Computed values

| Compound | Symmetry | Case | Method | Remark | Result |
|---|---|---|---|---|---|
| InAu2Mn | Pmmm | - | TM | - | magnetic moment per atom 0.00 μB per atom |
| rhombohedral AlBiO3 | R3c | (11-20)-plane biaxial strain: +0.5% | r2SCAN meta-GGA | - | E_strained − E_unstrained 0.361 meV per atom; average in-plane normal stress (+ tensile, − compressive) 1.392 GPa |
| AlGaSTeSe | P1 | P1 site ordering, fraction of unlike pairs = 71% | HSE06 hybrid DFT | - | cell length a 6.797 Å; b-axis length 6.846 Å; unit cell dimension c 6.919 Å; mass per unit volume 4.143 g/cm³; mean distance to the closest neighbouring atom 2.337 Å |
| InCu4Au | Cmmm | - | DFT (PBEsol) | - | electronic DOS in a window of about ±0.2 eV centered on the Fermi energy 0.297 states/eV per atom |
| C10H24P2O4 | C2/m | +1% uniaxial strain along [001] | r²SCAN+D3(BJ) | - | me* 1.91 mₑ |
| Zn4Pt5Co | P4/mmm | (001)-plane biaxial strain: +1% | DFT (PBEsol) | - | electronic DOS in a window of about ±0.2 eV centered on the Fermi energy 0.453 states/eV per atom; degree of spin polarisation around EF -45.40 %; largest atomic spin magnetic moment 2.000 μB; E_strained − E_unstrained 1.958 meV per atom; average in-plane normal stress (+ tensile, − compressive) 2.182 GPa |
| LiAgAl2Sn2Se8 | Imm2 | +1.5% uniaxial strain along [001] | TASK | - | computed Eg (direct) 0.708 eV |
| Al2ZnB6 | P63/mmc | - | HSE06 hybrid DFT | doubtful: it includes the strain energy of another functional's geometry | ΔHf 0.04 eV atom⁻¹ |